{"compound": "KI2O5F", "space_group": "P2_1", "method": "r2SCAN+rVV10", "calculated minimum direct energy gap [eV]": 3.64}
{"compound": "NiOsBe2", "space_group": "Fm-3m", "method": "r²SCAN", "crystal density [g cm⁻³]": 11.28, "atomization energy per atom [eV/atom]": 5.31, "total density of states (TDOS) at E_F [per eV per atom]": 0.446}